DFT results

DFT (r2SCAN) run on LiCoSO4F [P-1, No. 2], neutral lithium-site vacancy (VLi), pure-element reservoirs, 32-atom supercell finished: E_form = 4.1 eV
hybrid DFT (HSE06) run on SrLaCoH6 [F-43m] (remark: doubtful: it includes the strain energy of another functional's geometry) finished: formation energy = -0.6 eV per atom
hybrid DFT (HSE06) run on Pd5Ag, slab cut parallel to the (010) plane, thickness ≈ 12 Å, Pt substituted for the outermost Pd finished: N(E) within ~0.2 eV of E_F = 0.794 states/eV per atom
DFT-PBEsol run on AlB2-type zirconium diboride (10-11), t_film = 10.8 Å finished: theoretical band gap = 0.0 eV
DFT (LDA) run on IrRhZnSi [F-43m, No. 216], neutral silicon-on-iridium antisite defect (SiIr), pure-element reservoirs, 64-atom supercell (remark: doubtful: it includes the strain energy of another functional's geometry) finished: E_form = 2.4 eV
r2SCAN+D3(BJ)-ATM run on Zr6MoRh [I4/mmm] finished: formation energy = -0.2 eV per atom
DFT-PBEsol run on Sc2AsS [R-3m, No. 166], lanthanum substitutional on scandium (LaSc), site fraction 1/14 finished: N(E) within ~0.4 eV of E_F = 0.385 states/eV per atom
hybrid DFT (HSE06) run on Nb6Si5 [C2/c, No. 15] finished: N(E) within ~0.4 eV of E_F = 0.405 states/eV per atom
DFT (r2SCAN) run on hR24-WB3 [R-3m], (10-10) surface, 6.0 Å film finished: N(E) within ~0.2 eV of E_F = 0.343 states/eV per atom
HSEsol run on NiO2 [P63mc], sheet, 1 layer finished: CBM depth below vacuum = 6.8 eV
EAM (force field) run on Ta2W2Mo [R-3m], (11-20) surface, 9.0 Å film finished: surface energy γ = 2.3 J/m^2
hybrid DFT (HSE06) run on BeZn2Te3 (100) [Imm2, No. 44], t_film = 8.4 Å finished: theoretical band gap = 2.8 eV
DFT-PBEsol run on SrY2Ni4Ga2 [C2/m, No. 12] finished: Debye temperature (elastic) = 294.8 K
evGW@r2SCAN run on CaIn2SnO6 [R3, No. 146], neutral calcium self-interstitial (Ca_i), 30-atom supercell finished: theoretical ε(lowest unoccupied) − ε(highest occupied) = 1.777 eV
hybrid DFT (HSE06) run on VMn2Se3 [Pm], neutral Mn interstitial, 24-atom cell (remark: doubtful) finished: net μ_spin per cell = 5 Bohr magnetons
r2SCANh run on LiBaBi [P4/nmm, No. 129], neutral bismuth-site vacancy (VBi), 24-atom supercell finished: theoretical largest energy gap near the Fermi level = 0.275 eV, theoretical ε(lowest unoccupied) − ε(highest occupied) = 0.000 eV